First-principles data

DFT (PBEsol) run on tungsten phosphide [No. 187] finished: density of states within about 0.2 eV of the Fermi energy = 0.379 states/eV per atom, average electron speed at the Fermi level = 6.871 10⁵ m/s